Compound & Space group & Theory & Reuss bulk modulus at 300 K by r2SCAN with dispersion forces [GPa] \\
\hline
Na3Bi & Fm-3m & r2SCAN+rVV10, Reuss's bound at 300 K & 18.9 \\
CuAu-ordered InAlAs2 & P-4m2 & r2SCAN+rVV10, Reuss's bound at 300 K & 67.1 \\
tetragonal K₃Na₃Bi₂ & P4/nmm, #129 & r2SCAN+rVV10, Reuss's bound at 300 K & 15.5 \\